DFT-r2SCAN run on Al6CuRh5 in Immm, #71 finished: copper electric field gradient (Vzz) = -0.46 ×10²¹ V/m², η of the EFG at Cu = 0.75, Cu NQCC (absolute value) = 2.43 MHz, highest Cu NQR frequency = 1.32 MHz
r2SCAN+rVV10 run on CrSiSe3 in R-3 finished: chromium electric field gradient (Vzz) = -0.91 ×10²¹ V/m², η of the EFG at Cr = 0.00, Cr NQCC (absolute value) = 3.31 MHz, highest Cr NQR frequency = 1.66 MHz, silicon electric field gradient (Vzz) = -3.90 ×10²¹ V/m², η of the EFG at Si = 0.00
DFT-r2SCAN run on Ni2CuSeS2 in Cmc21, #36 finished: density of states at the Fermi level = 0.61 per eV per atom
r2SCAN+rVV10 run on Pu2YTl3Se6 in C2/m, #12 finished: E_above_hull = 0.0 meV/atom, cohesion energy = 4.38 eV/atom, ρ_calc = 7.82 g/cc, formation energy with SOC = -1.416 eV/atom
DFT-r2SCAN run on Rh2SrSi in Pmmn, #59 finished: density of states at the Fermi level = 0.41 per eV per atom
DFT-HSE06 run on VAlCl6 in C2/c, #15 finished: theoretical lowest direct bandgap = 2.88 eV
DFT-r2SCAN run on Ba6Au5Sn in Immm finished: reflectivity at 450 nm = 31 %, reflectivity at 550 nm = 40 %, reflectivity at 633 nm = 49 %, reflectivity at 650 nm = 53 %
DFT-r2SCAN run on La2Mg12Ag7 in P-6 finished: G = 13.6 GPa, elastic modulus = 37.7 GPa, negative ratio of transverse to axial strain = 0.38, ρ_calc = 4.73 g/cc, modulus of hydrostatic compression = 53.8 GPa, A^U = 8.1